Computed values

Q: What does r²SCAN give for B on C's site next to Si on C's site in 4H-SiC (space group P63mc) (4H polytype, charge -1, on the C site with 4 Si at 1.89 Å) (remark: such values missed their lab check; the frozen core may make Si's shifts 10 to 20% too large)?
A: The initial-state Si 2p binding-energy shift from the perfect crystal (one atom 3.5 Å from the defect's centre) is -0.92 eV.

Q: What does r²SCAN give for a pair made of a silicon-on-hafnium antisite defect and a phosphorus atom occupying a silicon lattice site in hafnon (HfSiO4) (in the q = -1 charge state) (remark: such values missed their lab check; the frozen core may make Si's shifts 10 to 20% too large)?
A: The initial-state Si 2p binding-energy shift from the perfect crystal (one atom 2.0 Å from the defect's centre) is -1.62 eV, the initial-state Si 2p binding-energy shift from the perfect crystal (one atom 2.8 Å from the defect's centre) is -0.77 eV, the initial-state Si 2p binding-energy shift from the perfect crystal (one atom 4.0 Å from the defect's centre) is -0.42 eV and the initial-state Si 2p binding-energy shift from the perfect crystal (one atom 4.4 Å from the defect's centre) is -0.79 eV.